LDA predicts that bismuth at the antimony position in famatinite Cu$_3$SbS$_4$ [I-42m] (1 in every 4 substituted) has a DOS within ~0.4 eV of E$_F$ of 0.387 states/eV per atom.